First-principles data

* gaseous ZnMe(SMe), name: (methanethiolato)(methyl)zinc: ωB97X-D3(BJ) Hirshfeld charge q(Zn) 0.48 e, Hirshfeld charge on the CH₃ ligand -0.21 e, Hirshfeld charge on the methanethiolato ligand -0.26 e
* gaseous ZnCl2(SMe2)⁺, doublet, in loosely held pieces, cation of: dichloro(dimethyl sulfide)zinc: ωB97X-D3(BJ) Hirshfeld charge q(Zn) 0.61 e, Hirshfeld q_min(Cl) -0.22 e, most positive chlorine Hirshfeld atomic charge -0.18 e, Hirshfeld spin population on the Zn atom 0.01, lowest Hirshfeld spin population among the chlorine atoms 0.00, max. Hirshfeld spin on any one Cl atom 0.13
* gaseous ZnMe2(PMe3), name: dimethyl(trimethylphosphine)zinc: ωB97X-D3(BJ) Hirshfeld charge q(Zn) 0.36 e, Hirshfeld charge per methyl ligand -0.30 e, Hirshfeld charge on the trimethylphosphine ligand 0.23 e
* gaseous ZnEt2(thf)⁻, doublet, in loosely held pieces, anion of: diethyl(tetrahydrofuran)zinc: ωB97X-D3(BJ) (remark: the ion is at best metastable) Hirshfeld charge q(Zn) 0.05 e, Hirshfeld spin population on the Zn atom 0.59
* gaseous Zn(SH)⁺, singlet, cation of: (sulfanyl)zinc: ωB97X-D3(BJ) Hirshfeld charge q(Zn) 0.91 e, net Hirshfeld charge on the hydrosulfide ligand 0.09 e
* gaseous ZnEtCl⁻, doublet, anion of: chloro(ethyl)zinc: ωB97X-D3(BJ) Hirshfeld charge q(Zn) -0.04 e, Hirshfeld charge of the ethyl ligand -0.43 e, Hirshfeld charge q(Cl) -0.53 e, Hirshfeld spin population on the Zn atom 0.76, ethyl ligand spin population from Hirshfeld analysis 0.18, Hirshfeld spin population on the Cl atom 0.07
* gaseous ZnEt(vinyl)⁺, doublet, cation of: ethyl(vinyl)zinc: ωB97X-D3(BJ) Hirshfeld charge q(Zn) 0.63 e, Hirshfeld charge of the ethyl ligand 0.34 e, Hirshfeld (stockholder) charge on the ethenyl ligand 0.03 e, Hirshfeld spin population on the Zn atom 0.10, ethyl ligand spin population from Hirshfeld analysis 0.70, Hirshfeld spin population of the vinyl group 0.20
* gaseous ZnFBr⁺, doublet, cation of: bromofluorozinc: ωB97X-D3(BJ) Hirshfeld charge q(Zn) 0.81 e, Hirshfeld charge q(F) -0.29 e, Hirshfeld charge q(Br) 0.48 e, Hirshfeld spin population on the Zn atom 0.03, Hirshfeld spin population on the F atom 0.00, Hirshfeld spin population on the Br atom 0.97